Simulation summary

| Crystal | Space group | System | Theory | Result |
|---|---|---|---|---|
| O₈Rb₃W₂ | C2/c | - | r2SCAN | shear modulus 9 GPa; Young's modulus 23 GPa |
| CaGeIn₃N₅ | C222₁ | - | r2SCAN | bulk modulus 131 GPa |
| PdTe₈Ti₄ | P3̄m1 | - | r2SCAN | volume 26.8 Å³/atom |
| CaCd₂F₈I₆Si₂ | P3̄ | (011̄1) facet | r2SCAN | surface energy 0.06 J/m2 |